First-principles data

Ta₈Nb₅ (space group P1̄), neutral tantalum-on-niobium antisite (TaNb) (site 3 of 3), 26-atom cell | DFT-r2SCAN | density of states within about 0.4 eV of the Fermi level: 1.258 states/eV per atom
Sb₂STe₂ (space group P1̄), neutral missing tellurium atom (VTe) (site 1 of 3), 30-atom cell | rev-vdW-DF2 | calculated gap between filled and empty levels: 0.000 eV